DFT results

gaseous As(OH)3, name: trihydroxyarsine
functional: ωB97M-V//ωB97X-D3(BJ)
remark: not checked against measurements
vertical ionization energy: 10.70 eV
adiabatic ionization energy: 9.80 eV
adiabatic electron affinity (the anion is in loosely held pieces): 0.31 eV
anion vertical detachment energy (the anion is in loosely held pieces): 1.54 eV

gaseous Hf(SiH3)Cl3, name: trichloro(silyl)hafnium
functional: B2GP-PLYP-D3(BJ)//ωB97X-D3(BJ)
remark: not checked against measurements
vertical ionization energy: 9.66 eV
adiabatic ionization energy: 8.92 eV
vertical electron affinity: 0.88 eV
adiabatic electron affinity: 1.24 eV
anion vertical detachment energy: 1.90 eV

gaseous ZrH, name: zirconium monohydride
functional: ωB97M-V//ωB97X-D3(BJ)
remark: not checked against measurements; a ground state's spin is unsure
vertical ionization energy: 6.43 eV
adiabatic ionization energy: 6.42 eV
vertical electron affinity: 0.73 eV
adiabatic electron affinity: 0.76 eV

gaseous IrCl(PF3)2, name: chlorobis(trifluorophosphine)iridium
functional: ωB97M-V//ωB97X-D3(BJ)
remark: not checked against measurements
vertical ionization energy: 9.29 eV
adiabatic ionization energy: 8.88 eV
vertical electron affinity: 1.69 eV
adiabatic electron affinity: 2.41 eV
anion vertical detachment energy: 3.04 eV